DFT results

Crystal; Symmetry; Theory; Width of the photon-energy range with hyperbolic dispersion [eV]; ⟨ε2^inter⟩ (800–2500 nm)
Pd3Bi2P; Cmcm; DFT-r2SCAN; 0.00; 45
BaBiPt2Sn; P21/m; r2SCAN+rVV10; 0.00; 26
Ag3La2Mg; P-3m1; DFT-r2SCAN; 0.00; 37
Mo2TaW5; Pbam; DFT-r2SCAN; 0.00; 27
Ba2SrGa2; Immm; DFT-r2SCAN; 0.00; 21
Au5Hf; Cmmm; DFT-r2SCAN; 0.00; 32
Y2Au3In; Fmmm; DFT-r2SCAN; 0.00; 36
AgAlIrLa2; P21/m; DFT-r2SCAN; 0.00; 42